First-principles data

Formula & Method & Remark & Result \\
\hline
fcc Al (111) on top of hexagonal MnTe (0001), fit 2 & r2SCAN+rVV10 & - & shortest distance across the interface 2.79 Å; interface dipole -0.921 eV \\
monolayer GaSe on PtTe & r2SCAN+rVV10 with HSE06 band edges & this method failed a lab check: a barrier's change between two contacts, against spectra & Φ$_{Bn}$ 1.32 eV; Φ$_{Bp}$ 1.67 eV \\